Simulation summary

crystal & symmetry & system & functional & remark & result \\
\hline
MoTiGeC & P3m1 & - & r2SCAN & - & energy of formation -0.4 eV/atom \\
CsMgInF6 & Imma & - & r2SCAN & - & energy of formation -3.3 eV/atom \\
LuMg3 & I-43m & - & r2SCAN & - & volume 24 Å³/atom \\
Tb-Ir-Sn compound TbIrSn & P$\bar{6}$2m & - & r2SCAN & - & energy of formation -0.9 eV/atom \\
dilute Pb in Ag (295 °C, −0.3 GPa) & - & - & PBEsol energies in the five-frequency model & positive pressure is hydrostatic tension & activation energy of the solute's diffusion 1.56 eV \\
PaRu3Be & Pm-3m & no spin & r2SCAN & - & energy of formation -0.4 eV/atom \\
PtO & P42/mmc & (110) surface & r2SCAN+rVV10 & - & work function 6.2 eV \\
SrBNCl2 & P321 & - & G0W0@r2SCAN & - & least direct gap by G0W0 from r2SCAN 5.68 eV; excess of the least direct gap over the band gap by G0W0 from r2SCAN 0.00 eV \\
30% InSe-alloyed GaSe:Cd (N_Cd = 10^16.3 cm⁻³, T$_{growth}$ = 510 °C, anion share = 1) & - & - & our DFT code (r2SCAN) & an upper limit & log10 of the compensating charge per cm³ 12 \\
C–Ge complex in Ga$_{30}$In$_{6}$N$_{36}$ & - & - & HSE06 momentum matrix elements and transition energies & - & radiative electron capture coefficient 3.55 10⁻¹³ cm³/s \\
KLi5Nb6O12 & P-3m1 & - & r2SCAN & - & net moment 0.0 μB/atom \\
AcOI & P4/nmm & - & HSE06 & - & calculated least direct gap 4.81 eV \\
0.6 µm thick GaAs layer with a doping concentration of 3 × 10¹⁶ cm⁻³ & - & - & VASP (mBJ) & - & breakdown voltage 20.8 V; log10 of the tunnelling current at breakdown -17.7 A/cm²; electrons' drift velocity at breakdown 0.510 10⁷ cm/s; field at which holes ionise 10⁴ times per cm 0.341 MV/cm \\
Si$_{2}$O$_{3}$Cl$_{2}$ & P321 & - & BEEF-vdW & - & energy of formation -2.3 eV/atom \\
α-gallium(III) phosphate & P3$_{1}$21 & ion: Cu, by: interstitial, directions: 1 & r2SCAN (on a learned potential's structures, which DFT didn't relax again where its forces were small, with any size correction from that potential's own relaxations) & - & migration barrier for interstitial Cu 0.21 eV \\
Cs-Rh-Tl-Pb compound CsRh$_{2}$TlPb$_{5}$ & Cmmm & - & PBE & - & volume 31 Å³/atom \\